First-principles data

According to r2SCAN on HSE06 geometries, a pair made of nitrogen at the oxygen position and nitrogen at the oxygen position (N_O–N_O) in m-hafnium oxide (charge -1, spin 1/2, on the O site with 4 Hf at a mean 2.20 Å and the O site with 4 Hf at a mean 2.20 Å, about Ci symmetry, nucleus: Hf with 5 O at 2.05 to 2.26 Å and 2 N at 2.11 to 2.25 Å, 2.11 Å from the atom with the most spin, mean of 2 alike) (remark: this charge is never the stable one; the isotropic part lacks core polarization) has a Hf-177 isotropic HFCC of -19.9 MHz and an axial part (A∥ − A_iso)/2 of the ¹⁷⁷Hf hyperfine tensor of 2.69 MHz.